{"compound": "kesterite-type Cu2ZnSiS4", "method": "PET-MAD-S 1.6 (machine-learned potential)", "elastic constant C44 [GPa]": 45.96, "Poisson's ratio (Hill average)": 0.319, "longitudinal speed of sound in a polycrystal [km/s]": 5.536, "transverse speed of sound in a polycrystal [km/s]": 2.854, "elastic Debye temperature [K]": 363.5}
{"compound": "trigonal BaCa2CuSi2O8", "space_group": "P-3m1, #164", "method": "PBEsol+SOC", "calculated band gap [eV]": 0.00}
{"compound": "orthorhombic CaVO3", "method": "DFT-r2SCAN", "longest distance from Ca to its first shell of neighbours [Å]": 2.619}
{"compound": "monoclinic Hf5Ir", "space_group": "C2/m, #12", "method": "OFR2", "volume [Å³/atom]": 20.0}
{"compound": "Ba2BiVN4", "space_group": "P4mm", "method": "PET-MAD-S 1.6 (machine-learned potential)", "remark": "without LO-TO splitting", "highest zone-center phonon [cm-1]": 863}
{"compound": "monoclinic ZrWV2C4", "space_group": "C2/m, #12", "method": "DFT-PBEsol", "elastic Debye temperature [K]": 720.4}
{"compound": "cubic CrIr3", "space_group": "Pm-3m, #221", "system": "uniaxially strained by +0.75% along [111]", "method": "PBEsol+DMFT", "largest lasting moment of a d shell in the paramagnet [μB]": 1.117, "largest instantaneous moment of a d shell [μB]": 2.321, "mass enhancement of the quasiparticles": 1.822}
{"compound": "monoclinic MgHg3Se4", "space_group": "Pc, #7", "method": "DFT-HSE06", "calculated band gap [eV]": 0.62}
{"compound": "orthorhombic Sn4Mg4Te3Se5", "space_group": "Cmm2, #35", "method": "r²SCAN+rVV10", "hole mass (harmonic mean over directions) [m_e]": 0.255}
{"compound": "rock-salt YAs", "space_group": "Fm-3m, #225", "system": "using the NpAs cell parameters", "method": "MACE-MPA-0 (machine-learned potential)", "remark": "without LO-TO splitting", "highest zone-center phonon [cm-1]": 172}
{"compound": "monoclinic Rb2AgTlF6", "space_group": "C2/m, #12", "system": "uniaxially strained by -1% along [100]", "method": "DFT-r2SCAN", "electron effective mass [m_e]": 0.54}
{"compound": "Al5P2AsSb2", "space_group": "R3m", "system": "R3m order with 43% unlike pairs", "method": "DFT-PBEsol", "energy relative to the R3m order with 29% unlike pairs [meV/atom]": 1.411}